Simulation summary

| Crystal | Symmetry | Case | Functional | Remark | Result | expt. |
|---|---|---|---|---|---|---|
| WCu3 | Fm-3m, No. 225 | -3.6% (001) biaxial strain | r2SCAN | - | density 12.33 g/cm³; mean distance to the nearest neighbour 2.546 Å; shortest distance from Cu to its first shell of neighbours 2.546 Å; longest distance from Cu to its first shell of neighbours 2.546 Å; strain normal to the (001) plane 7.685 % | - |
| HfPdPb | Pnma, No. 62 | - | r2SCAN | - | density 12.91 g/cm³; mean distance to the nearest neighbour 2.739 Å; lattice constant a 6.994 Å; lattice constant b 3.982 Å; lattice constant c 9.093 Å; mean distance from the Pd site to its 9 nearest neighbours 2.938 Å | - |
| IrNi3Pt6Al2 | P3m1, No. 156 | - | r2SCAN | - | density 15.74 g/cm³; mean distance to the nearest neighbour 2.523 Å; lattice constant a 4.254 Å; lattice constant c 10.72 Å; mean distance from the Pt site to its first shell of neighbours 2.797 Å | - |
| Ti3Ga | Cmcm, No. 63 | - | r2SCAN | - | density 5.481 g/cm³; mean distance to the nearest neighbour 2.783 Å; lattice constant a 5.683 Å; lattice constant b 9.846 Å; lattice constant c 4.620 Å; mean distance from the Ga site to its 12 nearest neighbours 2.827 Å | - |
| Ag2CdSnSTe3 | Cm, No. 8 | Cm site ordering, fraction of unlike pairs = 50% | HSE06 | - | density 5.658 g/cm³; mean distance to the nearest neighbour 2.620 Å; lattice constant a 12.45 Å; lattice constant b 9.061 Å; lattice constant c 8.966 Å; β of the conventional cell 91.00 ° | - |
| Mg2NiS4 | Imma, No. 74 | - | r2SCAN | - | density 2.960 g/cm³; mean distance to the nearest neighbour 2.347 Å; lattice constant a 7.057 Å; lattice constant b 7.211 Å; lattice constant c 10.39 Å; mean distance from the S site to its 4 nearest neighbours 2.428 Å | - |
| EuCu2Al3 | P6/mmm, No. 191 | - | PBEsol | - | density 5.902 g/cm³; mean distance to the nearest neighbour 2.643 Å; lattice constant a 5.374 Å; lattice constant c 4.050 Å; mean distance from the Eu site to its 18 nearest neighbours 3.277 Å | - |
| Mn6NiBi2 | P-62m, No. 189 | - | PBEsol | not the ground state | density 9.162 g/cm³; mean distance to the nearest neighbour 2.499 Å; lattice constant a 6.987 Å; lattice constant c 3.456 Å; mean distance from the Mn site to its first shell of neighbours 2.891 Å | - |
| C2N2O3 | Pnma, No. 62 | - | r2SCAN+D3(BJ) | - | density 1.719 g/cm³; mean distance to the nearest neighbour 1.242 Å; lattice constant a 7.176 Å; lattice constant b 12.19 Å; lattice constant c 4.418 Å; mean distance from the O site to its first shell of neighbours 1.384 Å | - |
| TiNi6Si | P4/mmm, No. 123 | - | r2SCAN | - | density 8.163 g/cm³; mean distance to the nearest neighbour 2.454 Å; lattice constant a 3.534 Å; lattice constant c 6.972 Å; mean distance from the Si site to its 12 nearest neighbours 2.459 Å | - |
| LuScRh2Te2 | P-4m2, No. 115 | - | r2SCAN | - | density 8.811 g/cm³; mean distance to the nearest neighbour 2.743 Å; lattice constant a 4.494 Å; lattice constant c 6.354 Å; mean distance from the Lu site to its 4 nearest neighbours 2.780 Å | - |
| NbZn2Sn | P4/mmm, No. 123 | - | PBEsol | - | density 8.568 g/cm³; mean distance to the nearest neighbour 2.854 Å; lattice constant a 4.075 Å; lattice constant c 3.996 Å; mean distance from the Sn site to its 12 nearest neighbours 2.863 Å | - |
| Fe3SiO | Cmcm, No. 63 | - | r2SCAN | - | density 6.304 g/cm³; mean distance to the nearest neighbour 2.113 Å; lattice constant a 2.623 Å; lattice constant b 11.24 Å; lattice constant c 7.563 Å; mean distance from the Fe site to its 2 nearest neighbours 2.061 Å | - |
| Ni2GeS4 | Fd-3m | -1.5% biaxial strain in the (001) plane | r2SCAN | - | density 4.546 g/cm³; mean distance to the nearest neighbour 2.310 Å; shortest distance from S to its first shell of neighbours 2.308 Å; longest distance from S to its first shell of neighbours 2.361 Å; strain normal to the (001) plane 2.703 % | - |
| SrCaNi2O4 | I4/mmm, No. 139 | - | r2SCAN | - | density 5.253 g/cm³; mean distance to the nearest neighbour 2.065 Å; lattice constant a 5.391 Å; lattice constant c 6.725 Å; mean distance from the Ni site to its 4 nearest neighbours 1.906 Å | - |
| Fe3Si | Fm-3m | -2.4% uniaxial strain along [001] | PBEsol | - | density 7.738 g/cm³; mean distance to the nearest neighbour 2.390 Å; shortest distance from Fe to its first shell of neighbours 2.390 Å; longest distance from Fe to its first shell of neighbours 2.390 Å; mean transverse strain 0.904 % | unstrained Fe3Si (D0_3, Fm-3m): density 7.25 g/cm³ (from lattice parameters) |
| ordered Zn0.25Hg0.75S | P-43m, No. 215 | - | r2SCAN | - | density 6.790 g/cm³; mean distance to the nearest neighbour 2.431 Å; lattice constant a 5.794 Å; mean distance from the Hg site to its 4 nearest neighbours 2.566 Å | - |
| Hf5C4O | Immm, No. 71 | - | r2SCAN | - | density 12.83 g/cm³; mean distance to the nearest neighbour 2.258 Å; lattice constant a 3.279 Å; lattice constant b 4.596 Å; lattice constant c 16.43 Å; mean distance from the O site to its 6 nearest neighbours 2.377 Å | - |
| lithium aluminum selenide (LiAlSe2) | I4/mcm, No. 140 | - | PBEsol | - | density 3.893 g/cm³; mean distance to the nearest neighbour 2.580 Å; lattice constant a 7.252 Å; lattice constant c 6.225 Å; mean distance from the Li site to its 10 nearest neighbours 3.090 Å | - |
| beta-cristobalite-type germanium dioxide | I-42d, No. 122 | - | PBEsol | - | density 3.594 g/cm³; mean distance to the nearest neighbour 1.754 Å; lattice constant a 5.078 Å; lattice constant c 7.498 Å; mean distance from the O site to its 2 nearest neighbours 1.754 Å | GeO2 (phase not stated): density 4.28 g/cm³ |
| TmCsTe2 | R-3m, No. 166 | - | PBEsol | - | density 6.107 g/cm³; mean distance to the nearest neighbour 3.237 Å; lattice constant a 4.472 Å; lattice constant c 26.24 Å; mean distance from the Cs site to its 6 nearest neighbours 3.750 Å | - |
| Hf7Mo | P4/mmm, No. 123 | - | r2SCAN | - | density 13.28 g/cm³; mean distance to the nearest neighbour 2.965 Å; lattice constant a 4.860 Å; lattice constant c 7.121 Å; mean distance from the Hf site to its first shell of neighbours 3.165 Å | - |
| NbAlMo6 | P4/mmm, No. 123 | - | r2SCAN | - | density 9.128 g/cm³; mean distance to the nearest neighbour 2.731 Å; lattice constant a 4.461 Å; lattice constant c 6.357 Å; mean distance from the Al site to its 8 nearest neighbours 2.754 Å | - |
| In3AlNSb3 | P3m1, No. 156 | - | r2SCAN | - | density 5.472 g/cm³; mean distance to the nearest neighbour 2.536 Å; lattice constant a 4.293 Å; lattice constant c 14.27 Å; mean distance from the Sb site to its 4 nearest neighbours 2.735 Å | - |
| PdGaSn | R3m, No. 160 | - | r2SCAN | - | density 8.550 g/cm³; mean distance to the nearest neighbour 2.664 Å; lattice constant a 3.233 Å; lattice constant c 18.98 Å; mean distance from the Ga site to its 3 nearest neighbours 2.583 Å | - |
| TaNbCo2Ag4 | P-4m2, No. 115 | - | r2SCAN | - | density 11.21 g/cm³; mean distance to the nearest neighbour 2.752 Å; lattice constant a 4.004 Å; lattice constant c 7.604 Å; mean distance from the Ag site to its 12 nearest neighbours 2.784 Å | - |
| Nb4Ni3Rh5 | Pm, No. 6 | - | r2SCAN | - | density 10.21 g/cm³; mean distance to the nearest neighbour 2.506 Å; lattice constant a 4.846 Å; lattice constant b 8.226 Å; lattice constant c 4.912 Å; β of the conventional cell 118.1 ° | - |
| BaAuP | P-6m2 | - | r2SCAN | - | density 7.857 g/cm³; mean distance to the nearest neighbour 2.839 Å; lattice constant a 4.417 Å; lattice constant c 13.71 Å; mean distance from the Ba site to its 12 nearest neighbours 3.424 Å | - |
| Nd2MnReGa2 | P-4m2, No. 115 | - | PBEsol | - | density 8.967 g/cm³; mean distance to the nearest neighbour 2.704 Å; lattice constant a 4.249 Å; lattice constant c 6.864 Å; mean distance from the Ga site to its 4 nearest neighbours 2.547 Å | - |
| GaBiSe2 | C2/c, No. 15 | - | PBEsol | - | density 7.177 g/cm³; mean distance to the nearest neighbour 2.619 Å; lattice constant a 17.33 Å; lattice constant b 3.668 Å; lattice constant c 6.419 Å; β of the conventional cell 97.95 ° | - |
| NiAu2 | Cmmm | Cmmm order | r2SCAN | - | density 16.42 g/cm³; mean distance to the nearest neighbour 2.680 Å; lattice constant a 4.107 Å; lattice constant b 12.25 Å; lattice constant c 3.640 Å | - |
| AgCd5 | P4/mmm | - | PBEsol | - | density 9.294 g/cm³; mean distance to the nearest neighbour 2.992 Å; lattice constant a 3.056 Å; lattice constant c 12.82 Å; mean distance from the Cd site to its 12 nearest neighbours 3.060 Å | - |